* adsorbate-free Cu(111), surface Cu atom (bonded to 9 Cu, and to O of the adsorbate; 0.1 Å above the adsorbate-free surface's top heavy atom) beside reacted SOCl2 (split into OS (on Cu) and 2 × Cl (on Cu)), adsorbate coverage of 1.14 per nm²: RPBE ΔSCF on r²SCAN+rVV10 geometries (remark: other products may be lower) core-level Cu 2p3/2 binding energy (from the Fermi level, calibrated to one measured line) 932.50 eV, core-level Cu 2p3/2 binding-energy shift (relative to the substrate's own line) -0.31 eV